Within DFT-PBE, NdRu2Ga2B (P4/mmm) is found to have a density ρ of 8.40 g/cm³, a decomposition energy (negative if stable) of -88 meV/atom and a density of states at the Fermi level of 0.33 per eV per atom. Within r²SCAN+rVV10, I5 Lu5 O17 Si6 (Fmmm) is found to have a density ρ of 5.25 g/cm³, a decomposition energy (negative if stable) of 37 meV/atom and an atomisation energy per atom of 6.24 eV atom⁻¹. Within r²SCAN+U+rVV10, Br3 Fe1 Tl1 (Pnma) is found to have a density ρ of 6.03 g/cm³ and a decomposition energy (negative if stable) of -22 meV/atom. Experiment gives AuCl (I41/amd) a density of 7.57 g/cm³. Within r²SCAN+D4, AuCl (P42/ncm) is found to have a density ρ of 7.75 g/cm³ and a decomposition energy (negative if stable) of 10 meV/atom. Within DFT (r2SCAN), Mo2CoP2 (Pnma) is found to have a density ρ of 7.78 g/cm³, a decomposition energy (negative if stable) of 188 meV/atom, an atomisation energy per atom of 4.98 eV atom⁻¹ and a density of states at the Fermi level of 0.52 per eV per atom. Within DFT (r2SCAN), half-Heusler ScNiBi is found to have a density ρ of 8.67 g/cm³, a decomposition energy (negative if stable) of -142 meV/atom and an atomisation energy per atom of 4.36 eV atom⁻¹. BiU2N2 (I4/mmm) was studied in DFT-PBE, where its density ρ equals 12.33 g/cm³, its decomposition energy (negative if stable) equals -73 meV/atom, its atomisation energy per atom equals 6.23 eV atom⁻¹ and its density of states at the Fermi level equals 1.54 per eV per atom. Within DFT-PBE, I4 Tl2 Zn1 (P21) is found to have a density ρ of 5.37 g/cm³, a decomposition energy (negative if stable) of -1 meV/atom and an atomisation energy per atom of 2.14 eV atom⁻¹. Within DFT (r2SCAN), As1 Ru2 Si1 (P21/m) is found to have a density ρ of 8.92 g/cm³, a decomposition energy (negative if stable) of 42 meV/atom, an atomisation energy per atom of 5.49 eV atom⁻¹ and a density of states at the Fermi level of 0.31 per eV per atom. Within DFT-PBEsol, FeB-type YPt (Pnma) is found to have a density ρ of 11.01 g/cm³ and a density of states at the Fermi level of 0.57 per eV per atom. Within r²SCAN+rVV10, RbAgBr3 (Pm-3m) is found to have a density ρ of 4.75 g/cm³, a decomposition energy (negative if stable) of -16 meV/atom, an atomisation energy per atom of 2.72 eV atom⁻¹ and a density of states at the Fermi level of 0.26 per eV per atom. COS (R3m) was studied in rev-vdW-DF2, where its density ρ equals 1.57 g/cm³ and its decomposition energy (negative if stable) equals 160 meV/atom.